Computed values

Formula, Symmetry, Case, Theory, "Distance from the Mn atom to its nearest neighbour, S (charge +2) [Å]", "Distance from the Mn atom to its nearest neighbour, S (charge +1) [Å]", "Distance from the Mn atom to its nearest neighbour, S (charge 0) [Å]"
Ge4Se3S, P-1, "interstitial Mn, an ordered alloy", HSE06, 2.38, 2.32, 2.27